Computed values

Q: What does PBE+D3(BJ) give for ordered In₀.₇₅Ga₀.₂₅Te₀.₅Se₀.₅ [No. 8] (-1.5% uniaxial strain along [100], other dimensions held)?
A: The mean nearest-neighbour (NN) spacing is 2.648 angstrom, the shortest center-to-vertex distance in the Te coordination polyhedron is 2.688 angstrom and the longest center-to-vertex distance in the Te coordination polyhedron is 2.835 angstrom.

Q: What does PBEsol give for Au₂BGaSi₂ [No. 187]?
A: The formation enthalpy is 0.6 eV per atom.